With HSE06 on r²SCAN geometries, we obtain for interstitial Ru (Ruᵢ) diffusion in hexagonal TaN (P6̄m2) (remark: not checked against measurements; a hybrid on so coarse a k-mesh is unreliable in a metal) an activation energy for migration within the (001) plane of 2.51 eV.